Simulation summary

According to r2SCAN, tetragonal La2Pd2Bi [P4/mbm, No. 127] has a cell parameter a of 7.886 Å and a lattice parameter c of 4.101 Å.
According to MVS, a tungsten substitutional on molybdenum in tetragonal V2MoAl [P42/mmc, No. 131] (doped with 12.5% tungsten) has an electronic DOS in a window of about ±0.4 eV centered on the Fermi energy of 1.103 states/eV per atom.
When Ta (Im-3m) is measured, the refractive index is 2 (at 1600 nm, bulk). According to PBEsol, bcc Ta has a reflectivity at 589 nm of 45.88 % and a RI at 193 nm of 1.092.
According to r2SCAN, Mg2FeTaO6 [R3] (remark: not the ground state) has a cell parameter a of 5.136 Å and a lattice parameter c of 13.89 Å.
At the LDA level, a neutral Zn vacancy in MoZn3 [Pm-3m] (32-atom cell, Zn-rich) (remark: doubtful: it includes the strain energy of another functional's geometry) shows an E_form of 1.89 eV.
According to TM, neutral tungsten on the cobalt site (next to 8 Co, 2 Nb, 1 Ta and 1 W) in orthorhombic TaNbWCo9 [Amm2, No. 38] (24 atoms/cell) has an electronic DOS in a window of about ±0.4 eV centered on the Fermi energy of 0.840 states/eV per atom.
According to r2SCAN, a neutral tungsten vacancy defect in monoclinic ordered W0.5Mo0.5Si0.5Ge1.5 [Cm, No. 8] (36 atoms/cell) has an avg. 1NN radial relaxation around the defect (+ outward, − inward) of -0.035 Å and a displacement d_max of the most displaced host atom of 0.079 Å.
At the HSE06 level, a nitrogen substitutional on oxygen (site 8 of 9) in monoclinic Pb3ZrTi2O9 [Pm, No. 6] (doped with 5.56% nitrogen) shows a theoretical largest energy gap near the Fermi level of 1.602 eV, a theoretical HOMO-LUMO gap of 1.138 eV, a total spin moment m_s of the cell of 1 μB and a highest spin magnetic moment among all atomic sites of 0.528 μB.